First-principles data

formula  space group  theory  result
Zr2IrSi2  #127  r²SCAN  plasma energy 2.3 eV; root mean square Fermi speed 0.27 ×10⁶ m/s; states of both spins at Fermi level 0.46 per eV per atom; electron phonon coupling lambda 0.35; transport electron phonon coupling 0.38; phonon energy below which half of the transport coupling lies 18 meV
AgSe2  #58  r²SCAN  plasma energy 4.6 eV; root mean square Fermi speed 0.65 ×10⁶ m/s; coupling weighted logarithmic mean phonon energy 8.8 meV; coupling weighted root mean square phonon energy 12 meV; lambda times mean square phonon energy 73 meV²; phonon energy below which half of lambda lies 8.4 meV
La3Al  #221  r²SCAN  plasma energy 4.2 eV; root mean square Fermi speed 0.35 ×10⁶ m/s; coupling weighted logarithmic mean phonon energy 6.3 meV; coupling weighted root mean square phonon energy 7.8 meV; lambda times mean square phonon energy 180 meV²; phonon energy below which half of lambda lies 6.0 meV
ThCo  #63  PBEsol + SOC  plasma energy (a) 5.5 eV; plasma energy (b) 3.7 eV; plasma energy (c) 5.5 eV
YNi4As2  #136  r²SCAN  plasma energy 2.8 eV; root mean square Fermi speed 0.25 ×10⁶ m/s; coupling weighted logarithmic mean phonon energy 17 meV; coupling weighted root mean square phonon energy 20 meV; lambda times mean square phonon energy 100 meV²; phonon energy below which half of lambda lies 18 meV
Ti4C3O  #166  r²SCAN  plasma energy 3.8 eV; root mean square Fermi speed 0.39 ×10⁶ m/s; coupling weighted logarithmic mean phonon energy 36 meV; coupling weighted root mean square phonon energy 45 meV; lambda times mean square phonon energy 1200 meV²; phonon energy below which half of lambda lies 34 meV
Y2RuIrIn  #44  r²SCAN  plasma energy 3.3 eV; root mean square Fermi speed 0.42 ×10⁶ m/s; states of both spins at Fermi level 0.52 per eV per atom; electron phonon coupling lambda 0.45; transport electron phonon coupling 0.42; phonon energy below which half of the transport coupling lies 13 meV
Nb2InC MAX phase  -  r²SCAN  plasma energy 4.2 eV; root mean square Fermi speed 0.50 ×10⁶ m/s; states of both spins at Fermi level 0.43 per eV per atom; electron phonon coupling lambda 0.39; transport electron phonon coupling 0.41; phonon energy below which half of the transport coupling lies 22 meV
YB  #63  r²SCAN  plasma energy 4.5 eV; root mean square Fermi speed 0.50 ×10⁶ m/s; states of both spins at Fermi level 0.59 per eV per atom; electron phonon coupling lambda 0.43; transport electron phonon coupling 0.46; phonon energy below which half of the transport coupling lies 18 meV
FeNiPt4  #65  GGA-PBEsol  plasma energy (carriers by spin, majority) 5.0 eV; states at Fermi level (carriers by spin, majority) 0.20 per eV per atom; electron phonon coupling lambda (carriers by spin, majority) 0.13; transport electron phonon coupling (carriers by spin, majority) 0.12; plasma energy (carriers by spin, minority) 3.5 eV; states at Fermi level (carriers by spin, minority) 0.53 per eV per atom
Ti4WIr3  I4/mmm  r²SCAN  plasma energy 3.9 eV; root mean square Fermi speed 0.41 ×10⁶ m/s; states of both spins at Fermi level 0.52 per eV per atom; electron phonon coupling lambda 0.46; transport electron phonon coupling 0.47; phonon energy below which half of the transport coupling lies 13 meV
Sc2In2N  #166  r²SCAN  plasma energy (a) 5.9 eV; plasma energy (c) 2.5 eV